DFT results

Pd3Mn2 (Cmmm, #65) was studied in r2SCAN, where its net spin moment equals 0.00 μB per atom.
Within r2SCAN+rVV10, PbAs2O4 (P21/c) is found to have a net spin moment of 0.00 μB per atom.
Mg2Au3Ga (P-3m1) was studied in r2SCAN, where its net spin moment equals 0.00 μB per atom.
YSBr (Pmmn) was studied in r2SCAN+D4, where its net spin moment equals 0.00 μB per atom.
Within r2SCAN, Cu3Pt (C2/m, #12) is found to have a net spin moment of 0.00 μB per atom.
Within HSEsol, Lu3SbO7 (Cmcm) is found to have a net spin moment of 0.00 μB per atom.
Mo4Ti2Si5 (Ibam, #72) was studied in r2SCAN, where its net spin moment equals 0.00 μB per atom.
VCu3Te3Se (R3m, #160) was studied in r2SCAN, where its net spin moment equals 0.00 μB per atom.
La2PbO2 (I4/mmm, #139) was studied in r2SCAN+rVV10, where its net spin moment equals 0.00 μB per atom.
Au2SrRa4O8 (I4/mmm, #139) was studied in r2SCAN, where its net spin moment equals 0.00 μB per atom.
Within r2SCAN, tantalum tetratelluride (P4/ncc, #130) is found to have a net spin moment of 0.00 μB per atom.
Within r2SCAN, Ni4Pt (Imma) is found to have a net spin moment of 0.69 μB per atom.
Within r2SCAN, AlY2Ge (Amm2, #38) is found to have a net spin moment of 0.00 μB per atom.
Within r2SCAN, ZnRh5Sc2B2 (P4/mbm, #127) is found to have a net spin moment of 0.00 μB per atom.
Within r2SCAN+rVV10, ordered Ba0.5Sr0.5AuBi (P-3m1, #164) is found to have a net spin moment of 0.00 μB per atom.
Within r2SCAN, SnTi2PbO6 (Amm2, #38) is found to have a net spin moment of 0.00 μB per atom.